Calculated properties

* GaB<sub>2</sub>N<sub>2</sub>P [Amm2, No. 38]: PBE0 calculated electronic band gap 2.27 eV
* Ni<sub>2</sub>Ge [Pnma, No. 62], -2.25% biaxial strain in the (001) plane: DFT-LDA calculated electronic band gap 0.00 eV
* Mg<sub>3</sub>WO<sub>6</sub> [R-3, No. 148]: DFT (PBEsol) calculated electronic band gap 3.29 eV
* Mn<sub>5</sub>FeSn<sub>2</sub> [Amm2, No. 38], +2.4% biaxial strain in the (010) plane, other dimensions held: DFT-LDA calculated electronic band gap 0.00 eV
* SiO<sub>2</sub> [Fddd, No. 70], +0.5% biaxial strain in the (001) plane: HSE06@PBE calculated electronic band gap 7.51 eV; vs experimental value: unstrained SiO2 (hexagonal, P3121): band gap 8.9 eV (direct)
* ordered MgZr<sub>0.5</sub>Ti<sub>0.5</sub>O<sub>3</sub> [P4/mmm, No. 123], at 5 GPa: DFT (PBE) calculated electronic band gap 1.17 eV
* Lu<sub>2</sub>S<sub>2</sub>Se [P-3m1, No. 164], on the lattice of Sc2S2Se: optB88-vdW calculated electronic band gap 1.14 eV
* BiLaO3 [R3c]: LAK calculated electronic band gap 3.64 eV
* In2SeS [P3m1]: HSE06@PBE calculated electronic band gap 1.26 eV
* VTaSi<sub>2</sub> [R-3m, No. 166]: TPSS calculated electronic band gap 0.00 eV
* brizziite (NaSbO<sub>3</sub>), +2.4% biaxial strain in the (0001) plane: HSE06@PBE calculated electronic band gap 3.78 eV; vs experimental value: unstrained NaSbO3 (ilmenite, R-3): band gap 3.6 eV
* ordered AlSe<sub>0.5</sub>S<sub>0.5</sub>, 2D sheet: HSE06@PBE calculated electronic band gap 2.87 eV
* ordered Ge<sub>0.25</sub>Si<sub>0.75</sub> [C2, No. 5], -1.5% biaxial strain in the (001) plane: GFN1-xTB (tight binding) (remark: doubtful: the gap is so narrow that the bands may be crossed or inverted) calculated electronic band gap 0.09 eV
* Pb<sub>3</sub>SSe<sub>2</sub> [C2/m, No. 12]: HSEsol calculated electronic band gap 0.72 eV
* Ba<sub>2</sub>RuTaO<sub>6</sub> [P4/mmm, No. 123], +2.4% biaxial strain in the (001) plane: DFT (PBEsol) calculated electronic band gap 0.00 eV
* PbSeO3 [P21/m]: HSE06@PBE calculated electronic band gap 3.89 eV; vs experimental value: band gap 3.17 eV